Computed values

amorphous In-Ga-Zn oxide (In:Ga:Zn = 5:1:6), In atom (neighbours O at 2.05, 2.08, 2.12, 2.25 and 2.47 Å; nearest metal Zn at 2.94 Å; 6.4 Å from the defect) at an O vacancy holding one H (charge 0; as H on metal; the missing O was bonded to 3 In and 1 Zn; nearest metals Zn at 1.9 Å, In at 2.5 Å, Zn at 2.6 Å, In at 2.6 Å and In at 2.8 Å) by r2SCAN meta-GGA (remark: not checked against measurements; a learned potential made the glass; the structure isn't a minimum in HSE06; it may ionize in a larger cell; this method's Ga and In couplings were 30 to 70% too small in two measured radicals; the isotropic part lacks core polarization; this form is never the stable one in HSE06) => A_iso(¹¹⁵In) 141 MHz, ¹¹⁵In HFCC (smallest-magnitude principal component) 140 MHz, ¹¹⁵In HFCC (intermediate-magnitude principal component) 141 MHz, ¹¹⁵In hyperfine interaction along the principal axis of strongest coupling 143 MHz
amorphous In-Ga-Zn-O (In:Ga:Zn = 4:1:1), In atom (neighbours O at 2.15, 2.15, 2.20 and 2.48 Å; nearest metal Zn at 2.93 Å; 3.68 Å from the defect) with the most spin in its sphere at an O vacancy holding one H (charge 0; as H on metal; the missing O was bonded to 3 In and 1 Zn; nearest metals Zn at 1.6 Å, In at 2.1 Å, In at 2.2 Å, In at 3.6 Å and In at 3.6 Å) by LAK on r²SCAN geometries (remark: not checked against measurements; a learned potential made the glass; the isotropic part lacks core polarization; this form is never the stable one in HSE06) => A_iso(¹¹⁵In) 4881 MHz, ¹¹⁵In HFCC (smallest-magnitude principal component) 4779 MHz, ¹¹⁵In HFCC (intermediate-magnitude principal component) 4781 MHz, ¹¹⁵In hyperfine interaction along the principal axis of strongest coupling 5081 MHz